Relaxed structures from a DFT study of these cases:
- a 2-atom Nb cluster on bare C54-TiSi2(001)
- a single Nb adatom on bare C54-TiSi2(001)
- a 3-atom Nb cluster on bare C54-TiSi2(001)

They can include metastable forms and reference structures, such as a clean host or a free molecule. Learned potentials proposed many of the starting structures, and made any amorphous part.

A slab (NbSi64Ti32), relaxed in r2SCAN+rVV10 with the first 48 atoms held:
97
Lattice="12.5473 0 0 -1.763 12.492 0 0 0 25" pbc="T T F"
Si 4.962 0.254 2
Ti 2.242 0.781 2
Si 12.07 1.307 2
Si 9.447 1.816 2
Ti 6.727 2.342 2
Si 4.008 2.869 2
Si 1.384 3.377 2
Ti 11.212 3.904 2
Si 8.493 4.43 2
Si 5.869 4.938 2
Ti 3.15 5.465 2
Si 0.43 5.992 2
Si 10.354 6.5 2
Ti 7.634 7.027 2
Si 4.915 7.553 2
Si 2.292 8.062 2
Ti -0.428 8.588 2
Si 9.4 9.115 2
Si 6.776 9.623 2
Ti 4.057 10.15 2
Si 1.338 10.676 2
Si -1.286 11.184 2
Ti 8.542 11.711 2
Si 5.822 12.238 2
Ti 0 0 4.127
Si 9.828 0.527 4.127
Si 7.204 1.035 4.127
Ti 4.485 1.562 4.127
Si 1.765 2.088 4.127
Si 11.689 2.596 4.127
Ti 8.97 3.123 4.127
Si 6.25 3.65 4.127
Si 3.627 4.158 4.127
Ti 0.907 4.684 4.127
Si 10.735 5.211 4.127
Si 8.111 5.719 4.127
Ti 5.392 6.246 4.127
Si 2.673 6.773 4.127
Si 0.049 7.281 4.127
Ti 9.877 7.807 4.127
Si 7.158 8.334 4.127
Si 4.534 8.842 4.127
Ti 1.814 9.369 4.127
Si -0.905 9.896 4.127
Si 9.019 10.404 4.127
Ti 6.299 10.93 4.127
Si 3.58 11.457 4.127
Si 0.956 11.965 4.127
Si 0.918 0.995 6.23
Si 5.337 2.638 6.229
Ti 2.623 3.153 6.239
Ti 7.244 4.655 6.232
Si 4.582 5.141 6.227
Si 8.958 6.803 6.202
Si 10.811 8.826 6.238
Ti 8.057 9.383 6.25
Ti 0.052 10.922 6.235
Si 9.837 11.487 6.236
Si 3.563 0.598 6.304
Si 8.002 2.109 6.33
Si -0.104 3.602 6.322
Si 9.962 4.222 6.319
Si 1.843 5.716 6.317
Si 6.312 7.211 6.311
Si 0.89 8.35 6.313
Si 5.343 9.904 6.295
Si 2.769 10.396 6.289
Si 7.216 11.959 6.312
Ti 6.275 0.03 6.36
Ti 10.72 1.6 6.394
Ti -0.86 6.224 6.396
Ti 3.602 7.772 6.368
Si 3.967 2.089 8.347
Ti 6.546 3.059 8.342
Nb 3.299 4.77 8.331
Ti 8.885 5.696 8.35
Ti 10.338 10.165 8.316
Si 11.253 0.012 8.421
Ti 0.901 2.161 8.36
Si 9.144 3.189 8.384
Si 0.663 4.651 8.405
Si 5.914 5.744 8.358
Si 11.16 7.821 8.42
Ti 5.956 8.538 8.389
Ti 2.172 11.767 8.379
Ti 8.524 0.713 8.478
Ti 1.336 7.112 8.481
Si 3.104 9.265 8.452
Si 0.404 9.697 8.452
Si 7.714 10.634 8.463
Si 4.994 11.053 8.464
Si 8.585 8.388 8.643
Si -0.464 11.981 8.572
Si 5.971 0.675 9.147
Si 3.895 7.162 9.16
Si 11.013 2.099 9.274
Si 11.341 5.729 9.281

A slab (NbSi64Ti32), relaxed in RPBE with the first 48 atoms held:
97
Lattice="12.5473 0 0 -1.763 12.492 0 0 0 25" pbc="T T F"
Si 4.962 0.254 2
Ti 2.242 0.781 2
Si 12.07 1.307 2
Si 9.447 1.816 2
Ti 6.727 2.342 2
Si 4.008 2.869 2
Si 1.384 3.377 2
Ti 11.212 3.904 2
Si 8.493 4.43 2
Si 5.869 4.938 2
Ti 3.15 5.465 2
Si 0.43 5.992 2
Si 10.354 6.5 2
Ti 7.634 7.027 2
Si 4.915 7.553 2
Si 2.292 8.062 2
Ti -0.428 8.588 2
Si 9.4 9.115 2
Si 6.776 9.623 2
Ti 4.057 10.15 2
Si 1.338 10.676 2
Si -1.286 11.184 2
Ti 8.542 11.711 2
Si 5.822 12.238 2
Ti 0 0 4.127
Si 9.828 0.527 4.127
Si 7.204 1.035 4.127
Ti 4.485 1.562 4.127
Si 1.765 2.088 4.127
Si 11.689 2.596 4.127
Ti 8.97 3.123 4.127
Si 6.25 3.65 4.127
Si 3.627 4.158 4.127
Ti 0.907 4.684 4.127
Si 10.735 5.211 4.127
Si 8.111 5.719 4.127
Ti 5.392 6.246 4.127
Si 2.673 6.773 4.127
Si 0.049 7.281 4.127
Ti 9.877 7.807 4.127
Si 7.158 8.334 4.127
Si 4.534 8.842 4.127
Ti 1.814 9.369 4.127
Si -0.905 9.896 4.127
Si 9.019 10.404 4.127
Ti 6.299 10.93 4.127
Si 3.58 11.457 4.127
Si 0.956 11.965 4.127
Si 0.908 1.002 6.239
Ti 7.229 4.647 6.244
Si 8.973 6.785 6.196
Si 3.554 0.595 6.341
Si 5.348 2.633 6.26
Ti 2.635 3.157 6.258
Si 9.952 4.216 6.349
Si 4.568 5.138 6.268
Si 0.891 8.348 6.35
Si 10.816 8.823 6.284
Ti 8.067 9.37 6.301
Si 5.348 9.905 6.337
Si 2.766 10.392 6.329
Ti 0.045 10.927 6.278
Si 9.833 11.492 6.282
Ti 6.269 0.034 6.401
Ti 10.723 1.604 6.433
Si 8.014 2.11 6.376
Si -0.093 3.608 6.357
Si 1.828 5.716 6.363
Ti -0.867 6.221 6.434
Si 6.327 7.21 6.353
Ti 3.611 7.763 6.416
Si 7.215 11.959 6.35
Ti 1.002 2.143 8.402
Si 3.965 2.106 8.424
Ti 6.554 3.075 8.408
Nb 3.265 4.772 8.404
Si 5.872 5.737 8.437
Ti 8.725 5.751 8.381
Ti 10.336 10.168 8.397
Si 11.298 0.052 8.493
Si 9.176 3.227 8.482
Si 0.599 4.636 8.506
Si 11.099 7.786 8.495
Ti 5.957 8.528 8.468
Si 3.092 9.264 8.524
Si 0.41 9.689 8.527
Si 7.701 10.649 8.535
Si 5.004 11.063 8.534
Ti 2.171 11.779 8.453
Ti 8.533 0.729 8.553
Ti 1.32 7.106 8.559
Si -0.447 11.965 8.688
Si 8.565 8.42 8.809
Si 5.975 0.688 9.259
Si 3.877 7.162 9.291
Si 11.096 2.168 9.361
Si 11.211 5.66 9.364

A slab (NbSi64Ti32), relaxed in PBEsol with the first 48 atoms held:
97
Lattice="12.5473 0 0 -1.763 12.492 0 0 0 25" pbc="T T F"
Si 4.962 0.254 2
Ti 2.242 0.781 2
Si 12.07 1.307 2
Si 9.447 1.816 2
Ti 6.727 2.342 2
Si 4.008 2.869 2
Si 1.384 3.377 2
Ti 11.212 3.904 2
Si 8.493 4.43 2
Si 5.869 4.938 2
Ti 3.15 5.465 2
Si 0.43 5.992 2
Si 10.354 6.5 2
Ti 7.634 7.027 2
Si 4.915 7.553 2
Si 2.292 8.062 2
Ti -0.428 8.588 2
Si 9.4 9.115 2
Si 6.776 9.623 2
Ti 4.057 10.15 2
Si 1.338 10.676 2
Si -1.286 11.184 2
Ti 8.542 11.711 2
Si 5.822 12.238 2
Ti 0 0 4.127
Si 9.828 0.527 4.127
Si 7.204 1.035 4.127
Ti 4.485 1.562 4.127
Si 1.765 2.088 4.127
Si 11.689 2.596 4.127
Ti 8.97 3.123 4.127
Si 6.25 3.65 4.127
Si 3.627 4.158 4.127
Ti 0.907 4.684 4.127
Si 10.735 5.211 4.127
Si 8.111 5.719 4.127
Ti 5.392 6.246 4.127
Si 2.673 6.773 4.127
Si 0.049 7.281 4.127
Ti 9.877 7.807 4.127
Si 7.158 8.334 4.127
Si 4.534 8.842 4.127
Ti 1.814 9.369 4.127
Si -0.905 9.896 4.127
Si 9.019 10.404 4.127
Ti 6.299 10.93 4.127
Si 3.58 11.457 4.127
Si 0.956 11.965 4.127
Si 0.924 0.978 6.234
Si 5.349 2.623 6.222
Ti 2.63 3.149 6.241
Ti 7.242 4.657 6.231
Si 4.579 5.148 6.221
Si 8.956 6.826 6.212
Si 10.796 8.827 6.234
Ti 8.056 9.394 6.23
Ti 0.054 10.911 6.22
Si 9.846 11.485 6.233
Ti 6.277 0.028 6.349
Si 3.571 0.591 6.303
Si 8.005 2.108 6.324
Si -0.098 3.597 6.316
Si 9.956 4.225 6.316
Si 1.846 5.712 6.314
Si 6.31 7.222 6.305
Si 0.903 8.343 6.305
Si 5.353 9.899 6.287
Si 2.763 10.398 6.279
Si 7.209 11.964 6.306
Ti 10.724 1.599 6.385
Ti -0.859 6.219 6.387
Ti 3.605 7.768 6.362
Ti 6.547 3.074 8.323
Nb 3.299 4.763 8.319
Ti 8.863 5.678 8.339
Ti 10.342 10.165 8.314
Si 11.274 0.029 8.419
Si 3.952 2.095 8.35
Ti 0.918 2.17 8.35
Si 9.129 3.185 8.388
Si 0.679 4.65 8.404
Si 5.925 5.745 8.358
Si 11.151 7.803 8.421
Ti 5.955 8.543 8.386
Si 3.102 9.261 8.442
Si 0.424 9.692 8.42
Si 7.704 10.628 8.437
Ti 2.178 11.757 8.376
Ti 8.529 0.718 8.463
Ti 1.328 7.107 8.468
Si 8.596 8.335 8.544
Si 5.005 11.055 8.453
Si -0.457 12.027 8.481
Si 5.965 0.69 9.086
Si 3.895 7.15 9.119
Si 11.051 2.154 9.218
Si 11.297 5.665 9.219

A slab (Nb2Si64Ti32), relaxed in r2SCAN+rVV10 with the first 48 atoms held:
98
Lattice="12.5473 0 0 -1.763 12.492 0 0 0 25" pbc="T T F"
Si 4.962 0.254 2
Ti 2.242 0.781 2
Si 12.07 1.307 2
Si 9.447 1.816 2
Ti 6.727 2.342 2
Si 4.008 2.869 2
Si 1.384 3.377 2
Ti 11.212 3.904 2
Si 8.493 4.43 2
Si 5.869 4.938 2
Ti 3.15 5.465 2
Si 0.43 5.992 2
Si 10.354 6.5 2
Ti 7.634 7.027 2
Si 4.915 7.553 2
Si 2.292 8.062 2
Ti -0.428 8.588 2
Si 9.4 9.115 2
Si 6.776 9.623 2
Ti 4.057 10.15 2
Si 1.338 10.676 2
Si -1.286 11.184 2
Ti 8.542 11.711 2
Si 5.822 12.238 2
Ti 0 0 4.127
Si 9.828 0.527 4.127
Si 7.204 1.035 4.127
Ti 4.485 1.562 4.127
Si 1.765 2.088 4.127
Si 11.689 2.596 4.127
Ti 8.97 3.123 4.127
Si 6.25 3.65 4.127
Si 3.627 4.158 4.127
Ti 0.907 4.684 4.127
Si 10.735 5.211 4.127
Si 8.111 5.719 4.127
Ti 5.392 6.246 4.127
Si 2.673 6.773 4.127
Si 0.049 7.281 4.127
Ti 9.877 7.807 4.127
Si 7.158 8.334 4.127
Si 4.534 8.842 4.127
Ti 1.814 9.369 4.127
Si -0.905 9.896 4.127
Si 9.019 10.404 4.127
Ti 6.299 10.93 4.127
Si 3.58 11.457 4.127
Si 0.956 11.965 4.127
Si 4.44 5.265 6.095
Ti 11.653 6.262 6.236
Ti 8.101 9.355 6.208
Si 9.869 11.421 6.235
Si 3.469 0.551 6.254
Si 0.895 1.026 6.281
Si 5.383 2.744 6.263
Ti 2.627 3.076 6.325
Si -0.081 3.711 6.312
Si 9.896 4.217 6.28
Ti 7.173 4.695 6.278
Si 1.846 5.68 6.282
Si 8.929 6.827 6.266
Si 6.344 7.232 6.347
Ti 3.61 7.797 6.307
Si 0.919 8.287 6.268
Si 10.839 8.794 6.254
Si 5.38 9.898 6.266
Si 2.769 10.368 6.3
Ti 0.06 10.914 6.346
Si 7.239 11.91 6.315
Ti 6.221 0.096 6.435
Ti 10.71 1.578 6.372
Si 8.032 2.112 6.356
Si 4.43 1.754 8.261
Nb 4.167 4.353 8.307
Ti 10.551 10.138 8.327
Ti 0.145 2.267 8.4
Ti 6.773 2.948 8.443
Si 9.416 3.074 8.351
Ti 9.279 5.596 8.394
Ti 1.516 6.939 8.372
Si 11.273 7.575 8.426
Si 8.73 8.242 8.434
Ti 6.026 8.642 8.421
Si 0.662 9.398 8.386
Si 7.851 10.551 8.428
Si 4.96 10.994 8.431
Ti 2.174 11.697 8.406
Si 9.54 12.43 8.41
Ti 8.57 0.613 8.508
Si 6.434 5.852 8.479
Si 3.214 9.152 8.483
Si -0.417 12.461 8.461
Si 1.583 4.309 8.563
Si -0.66 5.237 8.598
Si 4.192 6.972 8.867
Si 6.13 0.534 9.391
Nb 2.396 2.115 9.592
Si 10.601 1.645 9.781

A slab (Nb2Si64Ti32), relaxed in RPBE with the first 48 atoms held:
98
Lattice="12.5473 0 0 -1.763 12.492 0 0 0 25" pbc="T T F"
Si 4.962 0.254 2
Ti 2.242 0.781 2
Si 12.07 1.307 2
Si 9.447 1.816 2
Ti 6.727 2.342 2
Si 4.008 2.869 2
Si 1.384 3.377 2
Ti 11.212 3.904 2
Si 8.493 4.43 2
Si 5.869 4.938 2
Ti 3.15 5.465 2
Si 0.43 5.992 2
Si 10.354 6.5 2
Ti 7.634 7.027 2
Si 4.915 7.553 2
Si 2.292 8.062 2
Ti -0.428 8.588 2
Si 9.4 9.115 2
Si 6.776 9.623 2
Ti 4.057 10.15 2
Si 1.338 10.676 2
Si -1.286 11.184 2
Ti 8.542 11.711 2
Si 5.822 12.238 2
Ti 0 0 4.127
Si 9.828 0.527 4.127
Si 7.204 1.035 4.127
Ti 4.485 1.562 4.127
Si 1.765 2.088 4.127
Si 11.689 2.596 4.127
Ti 8.97 3.123 4.127
Si 6.25 3.65 4.127
Si 3.627 4.158 4.127
Ti 0.907 4.684 4.127
Si 10.735 5.211 4.127
Si 8.111 5.719 4.127
Ti 5.392 6.246 4.127
Si 2.673 6.773 4.127
Si 0.049 7.281 4.127
Ti 9.877 7.807 4.127
Si 7.158 8.334 4.127
Si 4.534 8.842 4.127
Ti 1.814 9.369 4.127
Si -0.905 9.896 4.127
Si 9.019 10.404 4.127
Ti 6.299 10.93 4.127
Si 3.58 11.457 4.127
Si 0.956 11.965 4.127
Si 4.433 5.262 6.125
Ti 8.099 9.359 6.243
Si 3.467 0.549 6.291
Si 0.892 1.028 6.326
Si 5.395 2.741 6.301
Si -0.084 3.71 6.35
Si 9.885 4.21 6.316
Ti 7.167 4.704 6.3
Si 1.838 5.684 6.319
Ti 11.654 6.26 6.266
Si 8.925 6.827 6.298
Si 0.916 8.297 6.31
Si 10.84 8.794 6.289
Si 5.377 9.904 6.307
Si 2.764 10.375 6.337
Si 9.865 11.422 6.275
Ti 10.716 1.572 6.392
Si 8.044 2.118 6.404
Ti 2.628 3.074 6.368
Si 6.338 7.24 6.385
Ti 3.613 7.792 6.352
Ti 0.051 10.918 6.375
Si 7.227 11.92 6.354
Ti 6.22 0.099 6.477
Si 4.46 1.761 8.329
Nb 4.178 4.367 8.375
Ti 1.502 6.937 8.448
Ti 10.543 10.131 8.4
Ti 0.105 2.278 8.489
Ti 6.817 2.985 8.518
Si 9.516 3.067 8.454
Ti 9.26 5.585 8.459
Si 6.458 5.861 8.548
Si 11.264 7.545 8.493
Si 8.713 8.22 8.484
Ti 6.027 8.641 8.495
Si 3.21 9.154 8.549
Si 0.651 9.425 8.455
Si 7.835 10.558 8.494
Si 4.974 11.015 8.502
Ti 2.177 11.706 8.49
Si 9.54 12.432 8.489
Si -0.407 12.463 8.534
Ti 8.579 0.623 8.59
Si 1.602 4.297 8.65
Si -0.673 5.168 8.617
Si 4.182 6.971 8.978
Si 6.141 0.549 9.532
Nb 2.418 2.101 9.686
Si 10.607 1.605 9.971

A slab (Nb2Si64Ti32), relaxed in PBEsol with the first 48 atoms held:
98
Lattice="12.5473 0 0 -1.763 12.492 0 0 0 25" pbc="T T F"
Si 4.962 0.254 2
Ti 2.242 0.781 2
Si 12.07 1.307 2
Si 9.447 1.816 2
Ti 6.727 2.342 2
Si 4.008 2.869 2
Si 1.384 3.377 2
Ti 11.212 3.904 2
Si 8.493 4.43 2
Si 5.869 4.938 2
Ti 3.15 5.465 2
Si 0.43 5.992 2
Si 10.354 6.5 2
Ti 7.634 7.027 2
Si 4.915 7.553 2
Si 2.292 8.062 2
Ti -0.428 8.588 2
Si 9.4 9.115 2
Si 6.776 9.623 2
Ti 4.057 10.15 2
Si 1.338 10.676 2
Si -1.286 11.184 2
Ti 8.542 11.711 2
Si 5.822 12.238 2
Ti 0 0 4.127
Si 9.828 0.527 4.127
Si 7.204 1.035 4.127
Ti 4.485 1.562 4.127
Si 1.765 2.088 4.127
Si 11.689 2.596 4.127
Ti 8.97 3.123 4.127
Si 6.25 3.65 4.127
Si 3.627 4.158 4.127
Ti 0.907 4.684 4.127
Si 10.735 5.211 4.127
Si 8.111 5.719 4.127
Ti 5.392 6.246 4.127
Si 2.673 6.773 4.127
Si 0.049 7.281 4.127
Ti 9.877 7.807 4.127
Si 7.158 8.334 4.127
Si 4.534 8.842 4.127
Ti 1.814 9.369 4.127
Si -0.905 9.896 4.127
Si 9.019 10.404 4.127
Ti 6.299 10.93 4.127
Si 3.58 11.457 4.127
Si 0.956 11.965 4.127
Si 4.426 5.3 6.134
Ti 11.654 6.26 6.219
Ti 8.101 9.351 6.205
Si 9.887 11.408 6.232
Si 3.464 0.532 6.257
Si 0.888 1.024 6.272
Si 8.042 2.103 6.343
Si 5.4 2.746 6.259
Ti 2.644 3.081 6.341
Si -0.069 3.706 6.31
Si 9.893 4.217 6.257
Ti 7.184 4.689 6.271
Si 1.823 5.686 6.262
Si 8.941 6.814 6.256
Si 6.33 7.234 6.329
Ti 3.598 7.82 6.272
Si 0.919 8.287 6.262
Si 10.835 8.79 6.251
Si 5.39 9.892 6.252
Si 2.759 10.379 6.295
Ti 0.054 10.907 6.329
Si 7.232 11.918 6.301
Ti 6.22 0.101 6.44
Ti 10.725 1.571 6.372
Si 4.53 1.688 8.25
Si 9.47 3.071 8.329
Nb 4.288 4.249 8.321
Ti 1.517 6.937 8.35
Ti 10.514 10.107 8.328
Ti 0.194 2.274 8.385
Ti 6.828 2.939 8.438
Ti 9.313 5.577 8.377
Si 11.274 7.535 8.403
Si 8.69 8.18 8.38
Ti 6.011 8.632 8.4
Si 0.641 9.425 8.37
Si 7.809 10.567 8.394
Si 5.01 10.995 8.415
Ti 2.209 11.69 8.411
Si -0.368 12.432 8.425
Si 9.565 12.425 8.402
Ti 8.619 0.626 8.491
Si -0.624 5.103 8.483
Si 6.509 5.856 8.454
Si 3.225 9.136 8.469
Si 1.696 4.306 8.571
Si 4.211 6.901 8.689
Si 6.208 0.522 9.414
Nb 2.474 2.074 9.523
Si 10.655 1.656 9.768

A slab (Nb3Si64Ti32), relaxed in r2SCAN+rVV10 with the first 48 atoms held:
99
Lattice="12.5473 0 0 -1.763 12.492 0 0 0 25" pbc="T T F"
Si 4.962 0.254 2
Ti 2.242 0.781 2
Si 12.07 1.307 2
Si 9.447 1.816 2
Ti 6.727 2.342 2
Si 4.008 2.869 2
Si 1.384 3.377 2
Ti 11.212 3.904 2
Si 8.493 4.43 2
Si 5.869 4.938 2
Ti 3.15 5.465 2
Si 0.43 5.992 2
Si 10.354 6.5 2
Ti 7.634 7.027 2
Si 4.915 7.553 2
Si 2.292 8.062 2
Ti -0.428 8.588 2
Si 9.4 9.115 2
Si 6.776 9.623 2
Ti 4.057 10.15 2
Si 1.338 10.676 2
Si -1.286 11.184 2
Ti 8.542 11.711 2
Si 5.822 12.238 2
Ti 0 0 4.127
Si 9.828 0.527 4.127
Si 7.204 1.035 4.127
Ti 4.485 1.562 4.127
Si 1.765 2.088 4.127
Si 11.689 2.596 4.127
Ti 8.97 3.123 4.127
Si 6.25 3.65 4.127
Si 3.627 4.158 4.127
Ti 0.907 4.684 4.127
Si 10.735 5.211 4.127
Si 8.111 5.719 4.127
Ti 5.392 6.246 4.127
Si 2.673 6.773 4.127
Si 0.049 7.281 4.127
Ti 9.877 7.807 4.127
Si 7.158 8.334 4.127
Si 4.534 8.842 4.127
Ti 1.814 9.369 4.127
Si -0.905 9.896 4.127
Si 9.019 10.404 4.127
Ti 6.299 10.93 4.127
Si 3.58 11.457 4.127
Si 0.956 11.965 4.127
Si 9.852 4.102 6.116
Si 1.784 5.75 6.134
Ti 6.248 0.02 6.242
Ti 11.629 6.296 6.2
Si 1.031 8.262 6.232
Si 3.517 0.527 6.266
Si 0.94 1.028 6.317
Ti 10.763 1.579 6.301
Si 7.996 2.162 6.321
Si 5.407 2.576 6.31
Si -0.051 3.654 6.266
Ti 7.148 4.71 6.299
Si 4.406 5.181 6.342
Si 8.975 6.682 6.292
Si 6.38 7.3 6.329
Ti 3.704 7.811 6.262
Si 10.836 8.832 6.343
Si 5.358 9.96 6.273
Si 2.747 10.369 6.281
Si 9.85 11.483 6.304
Si 7.232 11.984 6.26
Ti 2.664 3.174 6.378
Ti 8.124 9.312 6.444
Ti 0.022 10.907 6.377
Si 0.397 5.157 8.168
Nb 10.303 5.11 8.26
Ti 2.715 6.332 8.321
Si 2.354 9.002 8.333
Ti 8.451 0.837 8.4
Si 3.231 1.621 8.442
Ti 0.33 2.433 8.425
Si 8.045 3.525 8.434
Nb -0.173 7.862 8.384
Ti 5.599 8.735 8.386
Si 7.503 10.901 8.422
Ti 2.329 11.674 8.383
Si 11.143 0.246 8.461
Si 5.796 1.197 8.464
Ti 5.059 3.785 8.524
Si 5.188 6.284 8.495
Ti 7.65 6.43 8.474
Si 9.861 7.662 8.54
Ti 10.332 10.214 8.472
Si 4.989 11.364 8.509
Si -0.499 12.385 8.489
Si 10.287 2.482 8.901
Si 2.491 3.715 9.151
Si 0.32 10.28 9.191
Si 8.023 8.852 9.37
Nb 1.346 5.648 10.35
Si 3.886 5.169 10.387

A slab (Nb3Si64Ti32), relaxed in r2SCAN+rVV10 with the first 48 atoms held:
99
Lattice="12.5473 0 0 -1.763 12.492 0 0 0 25" pbc="T T F"
Si 4.962 0.254 2
Ti 2.242 0.781 2
Si 12.07 1.307 2
Si 9.447 1.816 2
Ti 6.727 2.342 2
Si 4.008 2.869 2
Si 1.384 3.377 2
Ti 11.212 3.904 2
Si 8.493 4.43 2
Si 5.869 4.938 2
Ti 3.15 5.465 2
Si 0.43 5.992 2
Si 10.354 6.5 2
Ti 7.634 7.027 2
Si 4.915 7.553 2
Si 2.292 8.062 2
Ti -0.428 8.588 2
Si 9.4 9.115 2
Si 6.776 9.623 2
Ti 4.057 10.15 2
Si 1.338 10.676 2
Si -1.286 11.184 2
Ti 8.542 11.711 2
Si 5.822 12.238 2
Ti 0 0 4.127
Si 9.828 0.527 4.127
Si 7.204 1.035 4.127
Ti 4.485 1.562 4.127
Si 1.765 2.088 4.127
Si 11.689 2.596 4.127
Ti 8.97 3.123 4.127
Si 6.25 3.65 4.127
Si 3.627 4.158 4.127
Ti 0.907 4.684 4.127
Si 10.735 5.211 4.127
Si 8.111 5.719 4.127
Ti 5.392 6.246 4.127
Si 2.673 6.773 4.127
Si 0.049 7.281 4.127
Ti 9.877 7.807 4.127
Si 7.158 8.334 4.127
Si 4.534 8.842 4.127
Ti 1.814 9.369 4.127
Si -0.905 9.896 4.127
Si 9.019 10.404 4.127
Ti 6.299 10.93 4.127
Si 3.58 11.457 4.127
Si 0.956 11.965 4.127
Si 9.847 4.104 6.113
Si 1.786 5.761 6.133
Ti 6.246 0.022 6.242
Ti 11.632 6.295 6.2
Si 1.032 8.267 6.231
Si 3.514 0.53 6.267
Si 0.936 1.028 6.317
Ti 10.761 1.58 6.304
Si 7.995 2.162 6.323
Si 5.404 2.579 6.312
Si -0.067 3.657 6.266
Ti 7.146 4.709 6.298
Si 4.404 5.181 6.343
Si 8.977 6.679 6.29
Si 6.382 7.299 6.328
Ti 3.705 7.812 6.259
Si 10.838 8.831 6.342
Si 5.358 9.961 6.276
Si 2.748 10.371 6.282
Si 9.851 11.483 6.305
Si 7.232 11.985 6.261
Ti 2.655 3.181 6.381
Ti 8.125 9.311 6.442
Ti 0.023 10.906 6.374
Si 0.422 5.148 8.164
Nb 10.329 5.095 8.256
Ti 2.725 6.338 8.321
Si 2.367 9.009 8.334
Ti 8.452 0.835 8.4
Si 3.233 1.636 8.446
Ti 0.332 2.429 8.426
Si 8.053 3.522 8.431
Nb -0.164 7.86 8.383
Ti 5.61 8.733 8.386
Si 7.498 10.894 8.421
Ti 2.328 11.68 8.383
Si 11.145 0.241 8.461
Si 5.799 1.206 8.461
Ti 5.051 3.787 8.525
Si 5.196 6.283 8.495
Ti 7.656 6.424 8.473
Si 9.869 7.65 8.538
Ti 10.333 10.209 8.47
Si 4.986 11.361 8.504
Si -0.491 12.386 8.488
Si 10.294 2.474 8.913
Si 2.485 3.725 9.163
Si 0.317 10.28 9.191
Si 8.031 8.847 9.367
Si 3.888 5.181 10.391
Nb 1.349 5.671 10.351

A slab (Nb3Si64Ti32), relaxed in RPBE with the first 48 atoms held:
99
Lattice="12.5473 0 0 -1.763 12.492 0 0 0 25" pbc="T T F"
Si 4.962 0.254 2
Ti 2.242 0.781 2
Si 12.07 1.307 2
Si 9.447 1.816 2
Ti 6.727 2.342 2
Si 4.008 2.869 2
Si 1.384 3.377 2
Ti 11.212 3.904 2
Si 8.493 4.43 2
Si 5.869 4.938 2
Ti 3.15 5.465 2
Si 0.43 5.992 2
Si 10.354 6.5 2
Ti 7.634 7.027 2
Si 4.915 7.553 2
Si 2.292 8.062 2
Ti -0.428 8.588 2
Si 9.4 9.115 2
Si 6.776 9.623 2
Ti 4.057 10.15 2
Si 1.338 10.676 2
Si -1.286 11.184 2
Ti 8.542 11.711 2
Si 5.822 12.238 2
Ti 0 0 4.127
Si 9.828 0.527 4.127
Si 7.204 1.035 4.127
Ti 4.485 1.562 4.127
Si 1.765 2.088 4.127
Si 11.689 2.596 4.127
Ti 8.97 3.123 4.127
Si 6.25 3.65 4.127
Si 3.627 4.158 4.127
Ti 0.907 4.684 4.127
Si 10.735 5.211 4.127
Si 8.111 5.719 4.127
Ti 5.392 6.246 4.127
Si 2.673 6.773 4.127
Si 0.049 7.281 4.127
Ti 9.877 7.807 4.127
Si 7.158 8.334 4.127
Si 4.534 8.842 4.127
Ti 1.814 9.369 4.127
Si -0.905 9.896 4.127
Si 9.019 10.404 4.127
Ti 6.299 10.93 4.127
Si 3.58 11.457 4.127
Si 0.956 11.965 4.127
Si 9.83 4.117 6.135
Si 1.82 5.782 6.168
Ti 11.656 6.281 6.229
Ti 6.254 0.019 6.273
Si 3.52 0.529 6.3
Si -0.095 3.648 6.304
Ti 7.148 4.697 6.316
Si 8.982 6.676 6.324
Ti 3.701 7.817 6.283
Si 1.017 8.295 6.252
Si 5.366 9.953 6.316
Si 2.757 10.376 6.319
Si 9.855 11.478 6.345
Si 7.237 11.975 6.302
Si 0.928 1.021 6.356
Ti 10.747 1.592 6.36
Si 7.993 2.152 6.359
Si 5.398 2.583 6.354
Ti 2.633 3.195 6.436
Si 4.424 5.192 6.409
Si 6.376 7.283 6.386
Si 10.842 8.816 6.388
Ti 0.027 10.903 6.409
Ti 8.132 9.305 6.476
Si 0.527 5.101 8.209
Nb 10.463 4.988 8.31
Ti 2.782 6.34 8.409
Nb -0.112 7.822 8.441
Si 2.429 9.008 8.401
Si 11.161 0.228 8.527
Ti 8.446 0.828 8.475
Si 5.801 1.204 8.521
Si 3.216 1.64 8.503
Ti 0.351 2.41 8.513
Si 8.08 3.519 8.491
Ti 7.689 6.362 8.539
Ti 5.617 8.717 8.466
Ti 10.335 10.18 8.541
Si 7.502 10.868 8.488
Ti 2.326 11.676 8.458
Ti 5.058 3.783 8.618
Si 9.918 7.574 8.625
Si 4.973 11.334 8.553
Si -0.481 12.358 8.554
Si 5.238 6.266 8.678
Si 10.317 2.44 9.108
Si 2.491 3.717 9.338
Si 0.333 10.244 9.306
Si 8.06 8.806 9.458
Nb 1.34 5.73 10.45
Si 3.887 5.207 10.569
